DFT results

Crystal	Case	Method	Remark	Result
solid Ti(C5Me5)(C7H15N2)(Me)2 (C7H15N2 has SMILES CCN=C[N-]C(C)(C)C)	molecular crystal, space group P21/c, 4 formula units per primitive cell, hypothetical packing copied from the Zr analogue, an ordered model of a disordered crystal	rev-vdW-DF2	this method missed its lab check on differences between like compounds; this functional's sublimation energies depend on the pseudopotentials	static sublimation energy without vibrational contributions 128.0 kJ mol⁻¹; sublimation enthalpy at 298 K, estimated as the static lattice energy magnitude minus 2RT 123.1 kJ mol⁻¹; negative of the intermolecular contribution to the lattice energy (−U<sub>inter</sub>) 135.1 kJ mol⁻¹; conformational energy change from the in-crystal to the relaxed gas-phase geometry -7.1 kJ mol⁻¹
amorphous InGaZnO4	O atom (bonded to 2 Ga and 1 Zn at 1.81 to 2.08 Å), defect-free, quenched sample 5	r²SCAN	such values missed their lab check; a learned potential made the glass	C_Q (e²qQ/h) of ¹⁷O 3.40 MHz; η (EFG) 0.54
gas-phase reaction Zr(NHMe)4 → Zr(NHMe)3 + NHMe	-	a collision-limit estimate on ωB97M(2)//PBE0-D3(BJ)	not checked against measurements	log10 of an upper bound on the high-pressure rate constant in s⁻¹ at 200 °C -23.4; log10 of an upper bound on the high-pressure rate constant in s⁻¹ at 300 °C -16.0; log10 of an upper bound on the high-pressure rate constant in s⁻¹ at 400 °C -10.8
amorphous indium gallium oxide with an atomic In:Ga ratio of 1:2	Ga atom (bonded to 4 O; 3.09 Å from the defect) at interstitial H (charge -1; as H on metal; nearest metals In at 1.8 Å, Ga at 2.1 Å, Ga at 3.1 Å, Ga at 3.4 Å and Ga at 3.7 Å)	LAK on r2SCAN geometries	such values missed their lab check; a learned potential made the glass; usually not the lowest form at this charge	C_Q(⁷¹Ga) -21.8 MHz